Computed values

According to BEEF-vdW, WNi8 [#139] has a volume of 11.5 Å³ per atom. According to r2SCAN+rVV10, Sc2GeO5 [#15] has a calculated band gap of 4.93 eV. At the PBEsol level, Fr2NaLiTe2 [#115] (remark: without LO-TO splitting) shows a highest zone-center phonon frequency of 254 cm⁻¹. According to HSE06, HgIrF6 [R-3] has a formation energy of -1.58 eV per atom.